We ran HSE06+BSE on LaYSi2O7 (space group C2) (C2 order with 100% unlike pairs) (remark: doubtful) and found that its exciton binding energy (lowest direct state) is 0.879 eV and its n at 589 nm including e–h interaction is 1.819.

When SrO2 (space group I4/mmm) is calculated with HSE06+BSE, the exciton binding energy (lowest direct state) is 1.551 eV and the n at 589 nm including e–h interaction is 1.885.

Measurements on unstrained Nb2O5 (B, C2/c) find a refractive index of 2.64 (at 632.8 nm). When Nb2O5 (space group C2/m, monoclinic) (+1.5% shear, axes [001] and [010]) is calculated with HSE06+BSE, the exciton binding energy (lowest direct state) is 0.665 eV, the lowest optically allowed excitonic transition energy is 3.597 eV and the n at 589 nm including e–h interaction is 2.208.

We ran HSE06+BSE on Cd2TeSO8 (space group P-4m2, tetragonal) (fixed Mg2TeSO8 cell) and found that its exciton binding energy (lowest direct state) is 2.631 eV, its lowest optically allowed excitonic transition energy is 3.557 eV and its n at 589 nm including e–h interaction is 1.561.